DFT results

## Al8P2As3Sb3 (space group Cm), neutral As vacancy (site 2 of 3), 32-atom cell
r2SCAN+rVV10 results
remark: doubtful
net spin magnetic moment per cell: 0.111 μB
highest spin magnetic moment among all atomic sites: 0.038 μB

## GaCuSr2 (space group R3m, no. 160), (11-20) slab, 6.5 Å film
DFT-PBEsol results
electronic density of states near the Fermi level (within about 0.2 eV): 0.906 states/eV per atom

## AlCo2Si2 (space group P-3m1, no. 164), Li-on-Co substitution, 1 in 12
r2SCAN+rVV10 results
substitution energy: 1.35 eV

## Sc3Cu2Al7 (space group C2/m), Sn substituting for Al (6-fold site), 1 in 21
OFR2 results
electronic density of states near the Fermi level (within about 0.4 eV): 0.390 states/eV per atom

## Al3Ga5N6As2 (space group P3m1, no. 156)
MS1 results
electronic density of states near the Fermi level (within about 0.4 eV): 0.098 states/eV per atom

## Ga4In2PAs5 (space group Cm, no. 8), neutral As vacancy (site 5 of 5), 36-atom cell
DFT (r2SCAN) results
remark: doubtful
net spin magnetic moment per cell: 0.445 μB
highest spin magnetic moment among all atomic sites: 0.046 μB

## Ru2YbP2 (space group I4/mmm, no. 139), neutral P-on-Ru antisite defect, 25-atom cell
hybrid DFT (HSE06) results
electronic density of states near the Fermi level (within about 0.4 eV): 0.306 states/eV per atom

## filled skutterudite Fe4YP12
hybrid DFT (HSE06) results
ν_VRH: 0.203

## BaRuIrAs2 (space group I-4m2), (100) surface, 8.2 Å film
TASK results
electronic density of states near the Fermi level (within about 0.2 eV): 0.491 states/eV per atom

## VCsCl6 (space group C2/m, no. 12)
DFT (r2SCAN) results
ΔEf: -1.50 eV per atom

## VNbTi2Si4 (space group Pmmm, no. 47)
DFT (r2SCAN) results
electronic density of states near the Fermi level (within about 0.4 eV): 0.527 states/eV per atom

## TiNb3Co7Cu (space group Cm), neutral Nb vacancy (next to 9 Co, 3 Cu, 3 Nb and 1 Ti), 36-atom cell
DFT-PBEsol results
electronic density of states near the Fermi level (within about 0.4 eV): 1.310 states/eV per atom

## CdPdLa (space group P31m, no. 157), Au-on-Pd substitution (next to 3 Cd and 6 La), 1 in 9
hybrid DFT (HSE06) results
remark: doubtful: it includes the strain energy of another functional's geometry
substitution energy: 0.30 eV

## Hf4Ir3Cu (space group I4/mmm), Ni substituting for Ir (8-fold site), 1 in 12
SOGGA results
remark: doubtful: it includes the strain energy of another functional's geometry
substitution energy: 1.10 eV

## NiAg2Cu4 (space group I4mm)
MACE-MPA-0 (machine-learned potential) results
cell volume per atom: 13.6 Å³ per atom

## Ti3Pt2NiSi3 (space group P3m1), (11-20) surface, 8.1 Å film
hybrid DFT (HSE06) results
valence band maximum below the vacuum level: 4.23 eV

## BaSr8Ca4, (100) film, about 7 Å thick (on the ordered crystal's own axes), with Na for the outermost Ca
DFT-PBEsol results
remark: doubtful
electronic density of states near the Fermi level (within about 0.2 eV): 1.058 states/eV per atom

## CaCuO2 (space group Cmmm)
BEEF-vdW results
electronic density of states near the Fermi level (within about 0.4 eV): 0.335 states/eV per atom

## Rh5Y4Sr (space group P4/mmm, no. 123), (110) slab, 7.2 Å film
DFT (r2SCAN) results
electron work function: 3.57 eV

## VNb2Ti (space group F-43m, no. 216), (110) slab, 9.0 Å film
DFT (r2SCAN) results
remark: doubtful: the cells may be in different spin or electronic states, so their differences needn't come from the stated change
total magnetic moment per atom: 0.65 μB/atom

## YSc2Al (space group P4/mmm), neutral Al-on-Y antisite, 32-atom cell
r2SCAN+rVV10 results
electronic density of states near the Fermi level (within about 0.4 eV): 1.143 states/eV per atom

## Li2MgSiS4 (space group I-42m, no. 121)
optB88-vdW results
directional harmonic mean hole mass ⟨1/mh*⟩⁻¹: 1.465 m₀
GH: 19.27 GPa
Hill-averaged Young's modulus: 50.43 GPa
elastic constant C11: 66.61 GPa
elastic constant C12: 43.37 GPa
elastic constant C13: 32.99 GPa

## InCoTiHf (space group P4mm, no. 99)
PET-OMat-S (machine-learned potential) results
bulk modulus B: 114 GPa

## Fe3B2 (space group P4/mbm), (101) surface, 3.8 Å film
PET-OMat-S (machine-learned potential) results
surface energy σ: 2.85 J/m²

## Al3CuFe2, (110) film, about 8 Å thick
hybrid DFT (HSE06) results
electronic density of states near the Fermi level (within about 0.2 eV): 0.210 states/eV per atom
spin polarisation in the vicinity of the Fermi level: 9.89 %
highest spin magnetic moment among all atomic sites: 2.862 μB

## Pt2CoCr (space group I4/mmm, no. 139)
SevenNet-0 (machine-learned potential) results
remark: not the ground state
bulk modulus B: 183 GPa

## RhBiS (space group P213)
MACE-MPA-0+D3(BJ) (machine-learned potential) results
ΔEf: -0.54 eV per atom

## ZrCuGa (space group Imm2), neutral Cu vacancy, 24-atom cell
hybrid DFT (HSE06) results
electronic density of states near the Fermi level (within about 0.4 eV): 0.507 states/eV per atom

## NbZr2Hf2N5 (space group I4mm, no. 107), (110) slab, 6.7 Å film
DFT (r2SCAN) results
surface energy σ: 1.58 J/m²

## TaW2Mo3C3 (space group Cm)
WC results
electronic density of states near the Fermi level (within about 0.4 eV): 0.457 states/eV per atom

## ReTl2Cl6 (space group Fm-3m, no. 225), (111) slab, 22.5 Å film
BLYP results
remark: not the ground state
total magnetic moment per atom: 0.33 μB/atom

## AlCuAg2 (space group P4mm, no. 99), (110) slab, 6.4 Å film
DFT-PBEsol results
electron work function: 4.48 eV